First-principles data

With rev-vdW-DF2, we obtain for Al-terminated NiAl(100) with adsorbed Al(CH3CH(CH2)CH3)2(CH2CHCH2) a nearest-neighbor distance from adsorbate Al to surface Al of 2.63 angstrom, a shortest C–Al bond length between adsorbate and surface of 2.02 angstrom, a d_max(Al-C) within the adsorbate of 2.53 angstrom and a length of the longest C-C bond within the adsorbed species of 1.56 angstrom.